r2SCAN+rVV10 gives TiPrCsS4 (space group P2_1/m) a VB1–VB2 splitting of 0.00 eV.
r2SCAN gives RbLiZn2O3 (space group P42/mnm) a Pugh's ratio B/G of 2.18, a longitudinal sound velocity of 5.17 km/s, a v_t of 2.76 km/s, a mean sound velocity v_m of 3.08 km/s, a Debye temperature T_D of 390 K and a κ_min of 1.1 W/m·K.
r2SCAN+rVV10 predicts that HfSnTe3 (space group Pnma) has a calculated bandgap energy of 0.5 eV.
r2SCAN predicts that ScIn3F6 (space group I4/m) has an effective mass of holes in the a–b plane of 2.4 m_e and a c-axis hole effective mass of 2.6 m_e.
r2SCAN predicts that SrGeO4H2 (space group I-42d) has an effective mass of holes in the a–b plane of 4.5 m_e and a c-axis hole effective mass of 22 m_e.
r2SCAN gives Hf3C2As (space group P63/mmc) a ΔH_f of -1.1 eV per atom.
r2SCAN+rVV10 gives C16H12O11U (space group P-1) an average Bader volume of U of 14.7 Å^3, an average Bader volume of H of 4.6 Å^3, an average Bader volume of C of 8.9 Å^3 and an average Bader volume of O of 17.2 Å^3.
r2SCAN+rVV10 gives BiLa3N (space group P6_3/mmc) (remark: metallic, and in good metals electrons carry most of the heat) a Pugh's ratio B/G of 2.07, a longitudinal sound velocity of 3.48 km/s, a v_t of 1.88 km/s, a mean sound velocity v_m of 2.10 km/s, a Debye temperature T_D of 210 K and a κ_min of 0.45 W/m·K.
r2SCAN+rVV10 gives Ca3AsBr2Cl (space group P4/mmm) a mean atomic volume of 28 Å^3/atom.
r2SCAN predicts that Sn3ZnNb5 (space group P6_3/mcm) has a density of states at the Fermi energy of 0.63 per eV per atom.
r2SCAN predicts that Zn2PdCo (space group P4/mmm) has a ΔH_f of -0.2 eV per atom.
r2SCAN gives SnInPd4La2 (space group P-3m1) (remark: metallic, and in good metals electrons carry most of the heat) a Pugh's ratio B/G of 2.78, a longitudinal sound velocity of 3.89 km/s, a v_t of 1.92 km/s, a mean sound velocity v_m of 2.15 km/s, a Debye temperature T_D of 228 K and a κ_min of 0.55 W/m·K.
r2SCAN gives Ni20Ta3B6 (space group Fm-3m) an interband contribution to ε_2 at 0.5 eV of 63, an interband contribution to ε_2 at 0.75 eV of 51, an interband contribution to ε_2 at 1 eV of 37, an interband contribution to ε_2 at 1.25 eV of 32, an interband contribution to ε_2 at 1.5 eV of 39 and an interband contribution to ε_2 at 2 eV of 30.
r2SCAN predicts that Au2GdO4 (space group C2/c) has an average Bader volume of Gd of 14.1 Å^3, an average Bader volume of Au of 16.2 Å^3 and an average Bader volume of O of 11.4 Å^3.
r2SCAN+rVV10 shifted to the HSE06 gap predicts that C5H3CuIN3S (space group P2_1/c) has a refractive index at 589 nm in a direction 50° from the a axis of 1.80, a n_b(589 nm) of 2.07 and a refractive index (589 nm, 34° from c) of 2.35.
r2SCAN+rVV10 gives PdSrSb (space group P6_3/mmc) a Fermi-level DOS including spin-orbit effects of 0.79 per eV per atom.
HSE06 gives PdZn2Tl3F9 (space group P-3m1) a calculated bandgap energy of 3.5 eV.
r2SCAN+rVV10 predicts that GaLa2Te (space group P4/mmm) has a principal component of the electric field gradient at the gallium site of -2.84 ×10²¹ V/m², an EFG asymmetry parameter η at the Ga site of 0.00, a magnitude of C_Q(Ga) of 11.8 MHz, a highest zero-field quadrupole resonance frequency of the Ga nuclei of 5.88 MHz, a principal component of the electric field gradient at the tellurium site of -3.09 ×10²¹ V/m² and an EFG asymmetry parameter η at the Te site of 0.00.
r2SCAN+rVV10 predicts that CrTeI (space group Pmmn) has an elastic stiffness C11 of 77.9 GPa, an elastic stiffness C12 of 17.4 GPa, an elastic stiffness C13 of 11.3 GPa, an elastic stiffness C22 of 94.5 GPa, an elastic stiffness C23 of 14.8 GPa and an elastic stiffness C33 of 20.0 GPa.
r2SCAN gives Mg3BiN (space group C2/m) a density of states at the Fermi energy of 0.19 per eV per atom.
r2SCAN gives Pt2FeV (space group Pmmn) a net magnetization of 0.4 μB/atom.
r2SCAN gives ErNiC2 (space group Amm2) an elastic stiffness C44 of 146 GPa, an elastic stiffness C55 of 96.7 GPa and an elastic stiffness C66 of 89.0 GPa.
r2SCAN gives UAgCa2S5 (space group Cmc2_1) a conduction-band effective mass along c of 7.3 m_e and an electron effective mass along the a axis of 13 m_e.
r2SCAN predicts that Y2Ca (space group Cmcm) has a mean Bader effective charge Q_B of Ca of 1.00 e and a mean Bader effective charge Q_B of Y of -0.50 e.
Experimentally, NH5FeBP2O9 (P21/c) has a density of 2.628 g/cm³ (monoclinic, calculated from X-ray cell). r2SCAN+U predicts that NH5FeBP2O9 (space group P2_1/c) has a rigidity modulus of 28.7 GPa, a modulus of elasticity of 71.0 GPa, a Poisson ratio (ν) of 0.24, a mass per unit volume of 2.60 g/cm^3, a bulk modulus of 34.7 GPa and an elastic anisotropy (universal index) of 2.6.
r2SCAN+U predicts that Fe3Mn5Ca2Sr6O24 (space group P2) has a first-neighbor distance r(Fe–O) of 1.89 Å, a first-neighbor distance r(Mn–O) of 1.89 Å, a first-neighbor distance r(Ca–O) of 2.49 Å and a first-neighbor distance r(Sr–O) of 2.56 Å.
r2SCAN gives Ti6Ir5Zn (space group C2/m) a reflectance at 450 nm of 51 %, a reflectance at 550 nm of 53 %, a reflectance at 633 nm of 57 % and a reflectance at 650 nm of 57 %.
HSE06 gives Ba2PbB6O12 (space group R-3) a calculated bandgap energy of 5.4 eV.
r2SCAN gives MnRh2Te2Se2 (space group C2/m) an elastic stiffness C11 of 112 GPa, an elastic stiffness C12 of 38.8 GPa, an elastic stiffness C13 of 44.2 GPa, an elastic stiffness C22 of 138 GPa, an elastic stiffness C23 of 63.7 GPa and an elastic stiffness C33 of 110 GPa.
r2SCAN predicts that PtPdP (space group Pnma) has a mean Bader effective charge Q_B of Pd of 0.07 e, a mean Bader effective charge Q_B of Pt of -0.28 e and a mean Bader effective charge Q_B of P of 0.21 e.
r2SCAN+rVV10 predicts that Sn2CuAgTe4 (space group Fmm2) has a silver 4d occupation number per atom of 9.9, an occupied Ag 4d band centre relative to E_F of -4.13 eV, a copper 3d occupation number per atom of 9.8, an occupied Cu 3d band centre relative to E_F of -2.31 eV, a tin 5s occupation number per atom of 1.6 and an occupied Sn 5s band centre relative to E_F of -7.25 eV.
HSE06 predicts that Pb2FeIrO8 (space group Cmmm) has a calculated bandgap energy of 1.2 eV.